Calculated properties

crystal; case; functional; remark; electron-impact ionization rate coefficient (Maxwellian electrons, kT = 2 eV) [m³/s]; electron-impact ionization rate coefficient (Maxwellian electrons, kT = 3 eV) [m³/s]; electron-impact ionization rate coefficient (Maxwellian electrons, kT = 5 eV) [m³/s]; electron-impact ionization rate coefficient (Maxwellian electrons, kT = 10 eV) [m³/s]
gaseous LaO(OH); name: hydroxooxolanthanum; binary-encounter-Bethe (BEB) theory on G0W0 levels//ωB97X-D3(BJ); not checked against measurements; 7.3e-16; 4.4e-15; 2.2e-14; 8.9e-14